DFT results

rhombohedral BiSiTe3 in R-3, (01-15) surface, terminated by Te over Te, Bi, Si and Te, from the bulk band edges by HSE06 hybrid DFT -> ionization energy 5.21 eV
hexagonal Sc2(SeO3)3 in P6_3/m, oxygen vacancy (VO), Wyckoff site 12i, x = 0.17, y = 0.75, z = 0.58 by DD-RSH-CAM (remark: further charges may be stable) -> (+/2+) CTL above the VBM 2.68 eV, (+/2+) CTL below the CBM 5.31 eV, (0/+) CTL above the VBM 3.55 eV, donor ionization energy (0/+) 4.44 eV